## B2O6SrTi (space group R-3)
r2SCAN results
mean Bader charge (Sr): 1.70 e
mean Bader charge (Ti): 2.44 e
mean Bader charge (B): 2.42 e
mean Bader charge (O): -1.50 e

## F4Na2Pb (space group Fd-3m)
r2SCAN results
nearest neighbours (Na–F): 2.30 Å
nearest neighbours (Pb–F): 2.30 Å

## Ce2PbH2 (space group I4/mmm)
r2SCAN results
reflectance (450 nm): 51 %
reflectance (550 nm): 49 %
reflectance (633 nm): 47 %
reflectance (650 nm): 47 %

## La2Au3ZnSn4 (space group P-4m2)
r2SCAN results
mean Bader charge (La): 1.59 e
mean Bader charge (Au): -1.16 e
mean Bader charge (Zn): -0.01 e
mean Bader charge (Sn): 0.07 e

## Pt3ScZn2 (space group P4/mmm)
r2SCAN results
unscreened plasma energy of free electrons: 4.68 eV
least unscreened plasma energy over polarisations: 4.55 eV
plasmonic quality −ε1/ε2 at 633 nm: 0.36
sunlight absorbed by an opaque piece: 39 %
daylight through a 10 nm film: 24 %
width of hyperbolic range: 0.00 eV

## TlAgF4 (space group Cmmm)
r2SCAN results
mean Bader charge (Tl): 1.89 e
mean Bader charge (Ag): 0.87 e
mean Bader charge (F): -0.69 e

## AsAuSc4Se2 (space group P2/m)
r2SCAN results
electrons per atom (filled shells, As 4p): 4.1
band centre from the Fermi level (filled shells, As 4p): -3.17 eV
electrons per atom (filled shells, Se 4p): 4.8
band centre from the Fermi level (filled shells, Se 4p): -4.72 eV

## Mn3Rh5B2 (space group P4/mbm)
r2SCAN results
mean Bader basin volume (Mn): 10.8 Å³
mean Bader basin volume (Rh): 16.1 Å³
mean Bader basin volume (B): 6.7 Å³

## Ca2Ni4ZnGe3 (space group P-4m2)
r2SCAN results
interband ε2 (0.5 eV): 78
interband ε2 (0.75 eV): 45
interband ε2 (1 eV): 25
interband ε2 (1.25 eV): 20
interband ε2 (1.5 eV): 17
interband ε2 (2 eV): 12

## CrPd5Sb (space group P4/mmm)
r2SCAN results
net moment: 0.0 μB per atom

## Cl6CuHRb2 (space group I4/mmm)
r²SCAN+rVV10 results
energy above hull: 3 meV/atom
cohesive energy: 2.95 eV/atom
density: 3.09 g/cm³

## Ba4Zn3Si5 (space group P-6m2)
r2SCAN results
mean Bader basin volume (Ba): 28.2 Å³
mean Bader basin volume (Zn): 21.0 Å³
mean Bader basin volume (Si): 28.5 Å³

## Ba(OH)2·H2O (space group Pmc21)
r²SCAN+rVV10 shifted to the HSE06 gap results
refractive index at long wavelengths: 1.66
electronic permittivity: 2.74
refractive index at 589 nm: 1.67
birefringence at long wavelengths: 0.044
birefringence at 589 nm: 0.047
Abbe number: 64

## ClH2O6RbSe2Zn (space group P2/c)
r2SCAN results
mean electron mass: 1.50 electron masses

## GeHNa (space group P21/m)
r2SCAN results
energy above hull: 20 meV/atom
cohesive energy: 2.60 eV/atom
density: 3.05 g/cm³

## Sb2(SO4)3 (space group R-3c)
r2SCAN results
mean Bader basin volume (Sb): 19.0 Å³
mean Bader basin volume (S): 3.6 Å³
mean Bader basin volume (O): 16.2 Å³